Computed values

At the r2SCAN with HSE06 band edges level, H at an interstitial site (Hᵢ) in O5 Te2 in P2₁ shows a zero-phonon line for hole capture in charge state -1 of 1.82 eV, a relaxation energy for hole capture in charge state -1 of 1.09 eV, an average phonon energy ⟨ħω⟩ for hole trapping at a defect of charge -1 of 54 meV, a classical activation barrier to radiationless hole capture at a centre of charge -1 of 0.12 eV, a vertical emission energy for radiative hole capture by the -1 state of 0.73 eV and a photoluminescence linewidth at 300 K for recombination of a valence-band hole with the defect in charge state -1 of 0.65 eV.

According to HSE06 on a learned potential's paths, Al vacancy diffusion in ordered Ga₀.₅Al₀.₅Sb in P-4m2 (ion charge: 3, path: the easiest) has an Em of 1.77 eV.

According to r2SCAN with HSE06 band edges, a Li atom occupying a Ca lattice site (Li(Ca)) in diopside-type CaMgGe₂O₆ (in the growth that favours it most) has an E_f(q = +2, EF = E_VBM) of 1.07 eV, an E_f(q = 0, EF = E_VBM) of 1.66 eV and an E_f(q = -1, EF = E_VBM) of 3.14 eV.

At the r²SCAN level, W in dilute solid solution in D03-ordered Fe₃Co (remark: it replaces Co) shows an E_sol at the solubility limit of 0.79 eV, a ΔV on adding the solute of 4.2 Å³ per solute atom and a magnetic moment m of the solute of -0.7 μB.

At the r2SCAN with HSE06 band edges level, a F atom occupying an O lattice site (F(O)) in antiferrodistortive SrTiO₃ (site 8h at 0.23 0.73 0) (remark: further charges may be stable; By its imaginary polar vibration the perfect crystal would distort at 0 K, and these numbers are for the undistorted form) shows a trap level Et − Ev (0/+) of 3.38 eV and a trap depth Ec − Et (0/+) of 0.00 eV.

According to HSE06, Cl2 Fe1 in C2/m has a theoretical monolayer band gap of 3.18 eV.

According to r²SCAN, the random-alloy phase of BaₓCa₁₋ₓMoO₄ (x = 0.5) in I4₁/a has an avg. NN spacing (Ba–O) of 2.72 Å and an avg. NN spacing (Ca–O) of 2.53 Å.

At the r²SCAN level, the (001) surface of HoMnSi in Pnma (ending in Ho over Si) shows a shift of the outer Ho atoms toward the vacuum, relative to the slab midplane of -0.08 Å.

According to HSE06, an Al–Y defect pair (Al(Ge)–Y(Ge)) in α-quartz GeO₂ in P3₁21 (remark: Al_Ge–Y_Ge can rearrange into a lower defect) has a defect magnetic moment μ in the q = 0 state of 0 μB, a defect magnetic moment μ in the q = -1 state of 1 μB and a defect magnetic moment μ in the q = -2 state of 0 μB.

According to HSE06, In1 O6 Y3(10-11) surface in R-3 (a half-occupied layer of In termination above YO, from the bulk band edges) has an electron affinity (EA) of 1.3 eV.

At the r²SCAN level, Fe2 Ni1 Pd1(001) surface in P4/mmm (NiPd termination above 2 Fe) shows an E_vac − EF of 4.5 eV.

According to r2SCAN+rVV10, As1 Cu1 Ga2 Te2(116) surface in I-4m2 (As1 Cu1 Ga2 Te2 termination above As1 Cu1 Ga2 Te2) has a mean of the two principal surface stresses (tension positive) of 0.5 N/m.

At the r²SCAN level, a neutral vacancy on the O sublattice (V(O)) in weberite-type La₃TaO₇ in Cmcm (site 16h at 0.12 0.32 0.53, O-rich) shows a formation enthalpy of 6.7 eV.

According to r²SCAN, the (20-1) surface of Ba2Ir2Ga2B in C2/m (ending in Ga over Ir) has an E_surf of 0.8 J m-2.

At the r²SCAN level, F3 Ir1(0001) surface in R-3c (a half-occupied layer of Ir termination above 3 F) shows a shift of the outer Ir atoms toward the vacuum, relative to the slab midplane of -0.72 Å.

According to r²SCAN, the (101) surface of zircon-type LuVO4 in I41/amd (ending in Lu over 2 O) has an occupied surface-state energy referenced to the valence band top of 0.24 eV and a mean of the two principal surface stresses (tension positive) of -0.1 N/m.

At the r2SCAN+rVV10 with HSE06 band edges level, Sb on Sn's site in Ag2BeSnSe4 in I-4 shows an unpaired electron number in the q = +1 state of 0.00, an unpaired electron number in the q = 0 state of 1 and an unpaired electron number in the q = -1 state of 0.00.

According to r²SCAN, a self-trapped hole in In3PO4 in P63 (remark: no self-trapped carrier was found) has an energy gain upon self-trapping of 0.00 eV.

According to r2SCAN+rVV10 with HSE06 band edges, an In-on-As antisite (In(As)) in As4 Ca3 In2 in Pnnm (site 4g at 0.23 0.83 0) has a photoluminescence linewidth at 300 K for recombination of a valence-band hole with the defect in charge state -1 of 0.22 eV.

According to r2SCAN+rVV10 with HSE06 band edges, S vacancy in TlSbP2S6 in P21 (site 2a at 0.09 0.7 0.23) has a trap level Et − Ev (2-/-) of 2.16 eV and a trap depth Ec − Et (2-/-) of 0.47 eV.

At the r²SCAN level, the random-alloy phase of Cu₂Zn₀.₃₇₅Mg₀.₆₂₅SiS₄ in Pmn2₁ shows a volume per atom of 18 A^3/atom.

At the HSE06 level, O vacancy in akimotoite (MgSiO3) in R-3 shows a trap level Et − Ev (2-/-) of 7.81 eV and a trap depth Ec − Et (2-/-) of 0.32 eV.

At the r²SCAN level, a dilute Mn solute in B2 ScAl in Pm-3m (remark: it replaces Al) shows an E_sol at the solubility limit of 0.30 eV, a ΔV on adding the solute of 2.3 Å³ per solute atom and a magnetic moment m of the solute of 3.9 μB.

According to r²SCAN, the (001) surface of BiScO4 in P2/c (ending in half a plane of O over half a plane of O and BiSc) has an occupied surface-state energy referenced to the valence band top of 0.88 eV and a mean of the two principal surface stresses (tension positive) of -1.5 N/m.

According to r2SCAN+rVV10, wurtzite MgTe(10-10) surface in P6₃mc (MgTe termination above MgTe) has a shift of the outer Mg atoms toward the vacuum, relative to the slab midplane of -0.64 Å and a shift of the outer Te atoms toward the vacuum, relative to the slab midplane of 0.21 Å.

According to r²SCAN, a neutral Mo vacancy in Mo9Se11 in Cmcm (site 8g at 0.19 0.38 0.25, Mo-rich) has a formation enthalpy of 2.1 eV.

At the HSE06 level, C₇H₅LaO₇S(010) surface in P-1 (O termination above 2 H, from the bulk band edges) shows an electron affinity (EA) of 2.9 eV.

At the r²SCAN level, the (110) surface of SrCoZn2Ga in P4/mmm (ending in half a plane of Zn over SrCoGa) shows a mean of the two principal surface stresses (tension positive) of 0.1 N/m.

At the r2SCAN+rVV10 with HSE06 band edges level, a S atom occupying an O lattice site (S(O)) in C₂₀H₁₄N₂O₂ in P-1 (site 2i at 0.41 0.47 0.73, in equilibrium with the phases into which the crystal would decompose) shows a defect formation energy with EF halfway between the VBM and CBM of 0.49 eV.

According to HSE06, a Si atom occupying a Ga lattice site (Si(Ga)) in ordered GaSb₀.₅P₀.₅ in I-42d has a trap level Et − Ev (0/+) of 1.58 eV and a trap depth Ec − Et (0/+) of 0.01 eV.

According to r²SCAN, Ge1 Pd4(001) surface in Cmmm (Pd₂Ge termination above 2 Pd and, on the other side, 2 Pd termination above Pd₂Ge) has a surface energy averaged over both terminations of 1.44 J m-2 and a mean direction-averaged surface stress (tensile positive) of 1.8 N/m.

According to r2SCAN+rVV10, the random-alloy phase of SnₓMo₁₋ₓS₂ (x = 0.952) in P-3m1 has a site-averaged size of the atomic-sphere spin moment on molybdenum of 1.21 μB.